Crystal, Symmetry, Functional, Result
CaTa₆Sn₆, "P6/mmm, no. 191", r2SCAN, reflectance at 450 nm 45 %; reflectance at 550 nm 47 %; reflectance at 633 nm 51 %; reflectance at 650 nm 52 %
Ca5PtAu4, P4/mmm, r2SCAN, plasma energy ħω_p 5.99 eV; √⟨v_F²⟩ 7.54 ×10⁵ m/s; λ × ρ_0 11.5 ×10⁻¹⁶ Ω m²; minimum plasma energy ħω_p 5.97 eV; maximum plasma frequency 6.03 eV; ρλ product along the best axis 11.3 ×10⁻¹⁶ Ω m²
Na₂LaHgF₈, "P1̄, no. 2", r2SCAN shifted to the HSE06 gap, theoretical E_onset − E_g 0.27 eV; optical absorption edge at 10 μm⁻¹ (direct transitions only) 2.88 eV; 589 nm absorption coefficient due to k-conserving transitions 0.00 per μm; η_max of an ideal 0.5 μm thick solar cell (direct transitions only) 12.9 %
Ag₂ScInS₄, "I4̄, no. 82", r2SCAN, modulus of rigidity 11.7 GPa; Young's modulus E 33.0 GPa; Poisson ratio (ν) 0.41; ρ 4.29 g/cm³; bulk modulus B 59.1 GPa; universal anisotropy index (5G_V/G_R + K_V/K_R − 6) 0.93